Calculated properties

formula, symmetry, case, method, result
Ag2InSnSb2, R3m, -2.25% strain applied along the [0001] axis, PET-OMat-S (machine-learned potential), strain energy per atom 1.036 meV atom⁻¹; tension-positive uniaxial stress -0.522 GPa
AlAsO4, I-4, +2% biaxial strain parallel to (001), r2SCAN, strain energy per atom 0.859 meV atom⁻¹; ⟨σ_∥⟩ (tension positive) 0.667 GPa
wurtzite ZnTe, P6_3mc, "+2.25% shear, axes [0001] and [1-100]", PBEsol, strain energy per atom 0.855 meV atom⁻¹; shear stress σ_s 0.435 GPa
Hf5ZrO6, P-6, "+1.5% shear, axes [1-100] and [0001]", HISS, strain energy per atom 1.379 meV atom⁻¹; shear stress σ_s 2.375 GPa